compound, space group, system, theory, remark, result, expt.
triclinic C28H24N2O4S4, P-1, at 2 GPa, rVV10, doubtful: the cell isn't fully relaxed, conduction-band effective mass 1.65 m0, -
orthorhombic AlVO4, Cmcm, -, DD-RSH-CAM, -, computed minimum direct band gap 6.529 eV, -
VMo2O8, P-3m1, -, r2SCAN+rVV10, -, magnetization M 0.09 μ_B/atom, -
alpha-cristobalite GeO2, P41212, -, HSE, -, conduction-band effective mass 0.44 m0, -
monoclinic FeCoPdNi, P2/m, +1% biaxial strain in the (001) plane, GGA-PBEsol, -, density of states N(E) averaged over approximately EF ± 0.2 eV 0.946 states/eV per atom; Fermi-surface average of vF 3.114 10⁵ m/s; near-EF spin polarization -68.18 %; maximum local spin moment 2.820 μB; strain energy per atom 3.098 meV atom⁻¹; avg. in-plane stress (+ = tension) 4.317 GPa, -
tetragonal Zr4GaSi, I422, -, GGA-PBEsol, -, density of states N(E) averaged over approximately EF ± 0.2 eV 0.753 states/eV per atom; Voigt–Reuss–Hill shear modulus 78.01 GPa; E_VRH 193.5 GPa; C11 197.8 GPa; C12 84.31 GPa; C13 82.30 GPa, -
C7H3F2Bi, P21/m, -, r2SCAN+rVV10+SOC, -, formation energy per atom -0.10 eV per atom, -
C34H44, P-1, at 3 GPa, HISS, -, computed minimum direct band gap 2.072 eV, -
Zn5CrNi2O8, P4/mmm, -, SevenNet-0 (machine-learned potential), -, frequency of the lowest Γ-point optical mode (negative values denote imaginary frequencies) 86.90 cm^-1, -
orthorhombic SeO3, Cmcm, -, HSE06+BSE, -, lowest direct exciton binding energy 3.485 eV, -
monoclinic InAg2Sn4, C2/m, -, GGA-PBEsol, -, frequency of the lowest Γ-point optical mode (negative values denote imaginary frequencies) 25.23 cm^-1, -
rhombohedral Sc4Ag2NiAl, R-3m, -, r²SCAN, -, ρ_calc 5.325 g cm⁻³; average nearest-neighbor distance 2.789 angstrom; a 4.753 angstrom; lattice parameter c 23.02 angstrom; mean distance d_avg of the 8 nearest atoms from the Ni site 2.814 angstrom, -
hexagonal Hf4GaC3, P6_3/mmc, -, OFR2, doubtful: it includes the strain energy of another functional's geometry, formation energy per atom -1.03 eV per atom, -
hexagonal SiO2, P6_222, -, SCAN+rVV10, -, formation energy per atom -3.10 eV per atom, "SiO2 (amorphous, glass): formation enthalpy = -903.49 kJ/mol"
tetragonal Mg2AuAlTe4, I-42m, -, GW (G0W0@r2SCAN), -, computed minimum direct band gap 2.353 eV, -
tetragonal TiCo2Al5, I4/mmm, -, GGA-PBEsol, without LO-TO splitting, maximum zone-center phonon frequency (no LO-TO splitting) 391 cm^-1, -